We ran TASK on F added to a threefold-coordinated Si atom (bonded to three C) near the 4H-SiC(11-20)–SiO2 interface (0.8 Å into the 4H-SiC from interface 1) (remark: one site in one model; a lower structure may be missing; the same calculation in HSE06 missed its lab check) and found that its (+1/0) charge transition level above the VBM of 4H-SiC is 0.09 eV.